First-principles data

r²SCAN+rVV10 predicts that SrLaAgSe$_{3}$ in P2$_{1}$/m, No. 11 has a bulk modulus divided by modulus of rigidity of 1.98, a longitudinal wave velocity of 3.23 km s⁻¹, a sound velocity v$_{T}$ (shear mode) of 1.78 km s⁻¹, an average speed of sound of 1.98 km s⁻¹, a Debye temp. of 195 K and a minimum lattice thermal conductivity κ$_{min}$ of 0.41 W/(m K). DFT (r2SCAN) predicts that Zr$_{3}$PdAl$_{3}$Si$_{2}$ in P-62m, No. 189 has a N(E$_{F}$) of 0.58 per eV per atom. r²SCAN+rVV10 predicts that BiGaSe$_{3}$ in P2$_{1}$/m, No. 11 has an E above hull of 102 meV atom⁻¹, an E$_{coh}$ of 3.20 eV atom⁻¹, a ρ of 5.72 g/cc and a formation energy E$_{f}$ calculated with spin–orbit coupling (SOC) of -0.411 eV atom⁻¹. r²SCAN+rVV10 predicts that C$_{24}$H$_{20}$CuN$_{14}$O$_{6}$ in P-1, No. 2 has a saturation magnetic polarisation J$_{s}$ of 0.019 T. DFT (r2SCAN) gives CaAg$_{2}$S$_{2}$ in P-3m1, No. 164 a computed direct gap E$_{g}$^dir of 1.28 eV. DFT (r2SCAN) predicts that HfFe$_{4}$Au in F-43m, No. 216 has a L* of 82, an a* of -1, a CIELAB b* (+ yellow, − blue) of 7 and a C*$_{ab}$ of 7. DFT (r2SCAN) predicts that In$_{4}$Sn$_{3}$ in P2$_{1}$/m, No. 11 has an average QTAIM atomic volume of In of 26.3 Å^3 and an average QTAIM atomic volume of Sn of 28.3 Å^3. DFT (r2SCAN) predicts that BiP2O7 in P21/c has a computed band gap of 0.0 eV. DFT (r2SCAN) gives La$_{2}$YFe$_{9}$ in R-3m, No. 166 a shortest Fe–Fe distance of 2.47 Å, a d$_{NN}$(Y–Fe) of 3.01 Å and a d$_{NN}$(La–Fe) of 3.06 Å. r²SCAN + SOC predicts that KSr$_{2}$Ta$_{3}$O$_{10}$ in P4/mmm, No. 123 has a valence-band spin-splitting energy of 0.00 meV, a k-linear spin-splitting coefficient of the valence band of 0.00 eV Å, a spin splitting of the conduction band of 0.00 meV and a conduction-band spin-splitting constant α of 0.00 eV Å. hybrid DFT (HSE06) predicts that perfluoromethane (CF$_{4}$) in C2/c, No. 15 has a computed band gap of 12.2 eV. DFT (r2SCAN) predicts that Ba$_{2}$Mg$_{2}$B$_{2}$TeO$_{10}$ in Cmce, No. 64 has a B$_{0}$ of 111 GPa. DFT (r2SCAN) predicts that La$_{2}$PdPt$_{3}$Sn$_{4}$ in P-4m2, No. 115 has an average net Bader charge per La atom of 1.64 e, an average net Bader charge per Pd atom of -0.74 e, an average net Bader charge per Pt atom of -1.42 e and an average net Bader charge per Sn atom of 0.43 e. r²SCAN + SOC predicts that CrNiRuRh in Pmmm, No. 47 has a magnetic anisotropy energy density of 2.74 MJ/m³ and an E$_{MAE}$ of 0.29 meV per magnetic atom. DFT (r2SCAN) gives monoclinic caesium hydrogen sulphate a hole effective mass at 20 degrees from the direction perpendicular to the bc plane of 32 m0. DFT (r2SCAN) predicts that YZr$_{5}$ in Amm2, No. 38 has a bare intraband plasma frequency ħω_p of 2.90 eV, a lowest unscreened intraband plasma energy over electric-field directions of 2.45 eV, a lowest plasmon energy ħω_pl of 9.33 eV, a Q$_{LSP}$ (−ε′/ε″) at 633 nm of 0.08, a solar absorptance of an opaque sample of 38 % and a visible transmittance T$_{vis}$ at a film thickness of 10 nm of 17 %. r²SCAN+U shifted to the HSE06 gap predicts that Li$_{2}$CoCl$_{4}$ in P2/m, No. 10 has a direct absorption onset at α = 1 μm⁻¹ of 4.84 eV, a computed optical absorption onset relative to E$_{g}$ of 0.50 eV, a direct absorption onset at α = 10 μm⁻¹ of 5.85 eV, a 589 nm absorption coefficient due to k-conserving transitions of 0.00 per μm and a η$_{max}$ of an ideal 0.5 μm thick solar cell (direct transitions only) of 0.0 %. DFT (r2SCAN) predicts that Na$_{2}$Y$_{3}$(TeO$_{3}$)$_{4}$Cl$_{3}$ in C2/c, No. 15 has a computed direct gap E$_{g}$^dir of 3.95 eV and a bandgap calculated with spin–orbit coupling (SOC) of 3.91 eV. r²SCAN+U predicts that ZnNiTiO$_{4}$ in P4$_{1}$22, No. 91 has a d$_{NN}$(Ti–O) of 1.90 Å, a d$_{NN}$(Zn–O) of 1.95 Å and a d$_{NN}$(Ni–O) of 2.06 Å. DFT (r2SCAN) predicts that Nb$_{2}$MnCo$_{9}$ in P4/mmm, No. 123 has a bare plasma frequency ω$_{pl}$ of 3.21 eV, a r.m.s. Fermi speed of 2.55 ×10⁵ m/s, a resistivity–mean free path product (ρλ) of 15.2 ×10⁻¹⁶ Ω m², a plasma frequency along the direction where it is lowest of 2.74 eV, a maximum plasma energy ħω_p of 3.42 eV and a best-axis ρλ of 13.0 ×10⁻¹⁶ Ω m². r²SCAN+rVV10 gives Cs$_{2}$Ag$_{2}$HgCl$_{6}$ in R-3m, No. 166 an effective mass of electrons of 0.26 m0. DFT (r2SCAN) gives K3NaCu2F9 in P-3m1 a m$_{e}$* (∥ ab) of 16 m0 and an effective electron mass in the c direction of 48 m0. r²SCAN+rVV10 shifted to the HSE06 gap predicts that demicheleite-(Cl) (bismuth thiochloride) has a computed optical absorption onset relative to E$_{g}$ of 0.40 eV, a direct absorption onset at α = 10 μm⁻¹ of 3.62 eV, a 589 nm absorption coefficient due to k-conserving transitions of 0.00 per μm and a η$_{max}$ of an ideal 0.5 μm thick solar cell (direct transitions only) of 5.2 %. DFT (r2SCAN) gives Cr$_{2}$Rh$_{6}$Ir in C2/m, No. 12 a N(E$_{F}$) of 0.92 per eV per atom.